Calculated properties

With HSE, we obtain for the (010) surface of CdHg4SSe4 [Imm2] (8.6 Å film) an E$_{vac}$ − E$_{CBM}$ of 4.53 eV.
Calculations on the (110) surface of TiPdNiGa [F-43m] (6.4 Å film) with vdW-DF-cx yield a theoretical electronic band gap of 0.00 eV.
Calculations on a (110)-oriented Mg$_4$Rh$_5$Ge surface [P4/mmm, #123] (8.6 Å film) with BLYP yield a DOS within ~0.2 eV of E$_F$ of 0.711 states/eV per atom.
Calculations on a (010)-oriented K$_2$N$_2$F surface [C2/m, #12] (3.8 Å film) with r²SCAN yield an average nearest-neighbor distance of 1.961 Å, a vertical distance between the film's topmost and bottommost nuclei of 2.288 Å and a closest atom–atom distance of 1.165 Å.
Calculations on Pb substituting for Sb (site 4 of 5) in BeSb2 [C2/c] (6.25% Pb) with r²SCAN yield an a of 11.88 Å, a unit-cell edge length b of 11.91 Å, a cell length c of 9.415 Å, a ⟨d$_{NN}$⟩ (dopant site, 2-fold coordination) of 2.504 Å and a volume change per atom of 0.584 %.
Calculations on a (100)-oriented CrCo$_3$ surface [I4/mmm, #139] (3.5 Å film) with HSE yield a DOS within ~0.2 eV of E$_F$ of 0.362 states/eV per atom, a spin polarization near the Fermi level of -42.66 % and a maximum local spin moment of 3.748 Bohr magnetons.
Calculations on HfZrCo2Ni2Zn2 [P-4m2] with LDA (remark: doubtful: it includes the strain energy of another functional's geometry) yield a ΔH$_{mix}$ relative to ZrCoNiZn (F$\bar{4}$3m) and HfCoNiZn (F$\bar{4}$3m) of 0.374 meV per atom.
Calculations on BiSbAs$_2$Se$_2$ [C2/m, #12] with LDA yield a theoretical electronic band gap of 0.00 eV.
With r²SCAN+D3(BJ), we obtain for Sb$_2$Te$_5$ [C2/m, #12] a lowest q = 0 optical phonon frequency ν$_{opt}$ (minus sign if imaginary) of 36.60 cm^-1.
Calculations on a substitutional Ag impurity at the Mn site (Ag$_{\mathrm{Mn}}$) in MnGaGe [P4/nmm, #129] (1 in 8) with PBEsol+SOC yield a DOS within ~0.4 eV of E$_F$ of 0.578 states/eV per atom and a maximum on-site orbital magnetic moment (absolute value) of 0.031 Bohr magnetons.
Calculations on LiBa$_2$CuP$_2$ [P$\bar{6}$m2, #187] with GGA-PBEsol yield an elastic constant C$_{33}$ of 90.02 GPa, an elastic constant C$_{44}$ of 35.80 GPa, a ν$_{VRH}$ of 0.228, a longitudinal acoustic velocity (polycrystalline average) of 4.575 km/s, a speed of sound (shear waves, polycrystal) of 2.716 km/s and a Debye temperature from elastic constants of 313.1 K.
Calculations on a (010)-oriented Y$_6$N$_5$F surface [C2/m, #12] (5.2 Å film) with r²SCAN yield a work function φ of 2.72 eV.
Calculations on Al$_2$BNAs$_2$ [Cm, #8] with PET-OMAD-S (machine-learned potential) yield a volume of 15.1 Å^3/atom.
With GGA-PBEsol, we obtain for a (100)-oriented Ca$_2$MgPt$_2$ surface [Immm, #71] (8.6 Å film) a work function φ of 3.30 eV.
Calculations on a (110)-oriented Cs$_2$TlMnCl$_6$ surface [Fm$\bar{3}$m, #225] (11.2 Å film) with r²SCAN yield a surface formation energy of 0.19 J m⁻².
Calculations on a (001)-oriented Ruddlesden-Popper Rb$_3$Cd$_2$Cl$_7$ surface (13.1 Å film) with HISS+SOC yield an ionization potential (IP) of 7.30 eV.
Calculations on a substitutional Lu impurity at the Ti site (Lu$_{\mathrm{Ti}}$) (6-fold site) in Ti$_3$C$_2$Si MAX phase (1 in 24) with GGA-PBEsol yield a DOS within ~0.4 eV of E$_F$ of 0.297 states/eV per atom.
Calculations on In$_7$GaGeP$_7$ [P1, #1] (far pair) with r²SCAN+D3(BJ) yield a pair interaction energy E$_{int}$ (negative values indicate attraction) of 0.031 eV.
Calculations on a (100)-oriented InGa$_2$N$_2$As surface [Imm2, #44] (3.4 Å film) with MS-B86bl (remark: doubtful: it includes the strain energy of another functional's geometry) yield a surface formation energy of 0.32 J m⁻².
With r²SCAN+rVV10, we obtain for a (010)-oriented MnPt$_3$Cu surface [Cmcm, #63] (9.2 Å film) (remark: not the ground state; doubtful: it includes the strain energy of another functional's geometry) a surface formation energy of 2.13 J m⁻².
Calculations on TiSn$_4$Se$_{10}$ [P$\bar{3}$m1, #164] with optPBE-vdW yield a G$_H$ of 15.94 GPa, a polycrystalline Young's modulus (Hill) of 39.93 GPa, an elastic constant C$_{11}$ of 93.98 GPa, an elastic constant C$_{12}$ of 23.90 GPa and an elastic constant C$_{13}$ of 10.59 GPa.
With SOGGA, we obtain for the (100) surface of NpNi2Ge2 [I4/mmm] (6.0 Å film) (remark: not the ground state) a magnetization M of 0.81 μB per atom.
Calculations on a neutral vacant Zn site (Va$_{\mathrm{Zn}}$) (site 4 of 6) in Mg$_3$Zn$_8$Ga [Cm, #8] (36-atom cell) with r²SCAN yield an average outward displacement of the defect's nearest neighbors of -0.134 Å and a maximum host-atom displacement of 0.286 Å.
Calculations on MnFeSi$_2$ [P4/mmm, #123] with HSE yield a DOS within ~0.4 eV of E$_F$ of 0.522 states/eV per atom.